monoclinic Ti2V6SiGe3 (space group #5) by PBEsol → mean Ti-site bond distance (CN = 15) 2.891 angstrom